hexagonal SiGe (P63/mmc) / PET-OMat-S (machine-learned potential) / ΔE (vs. I-4m2 phase) 370.2 meV per atom
hexagonal SnGe (P63/mmc) / PBE (remark: doubtful) / ΔE (vs. I-4m2 phase) 30.49 meV per atom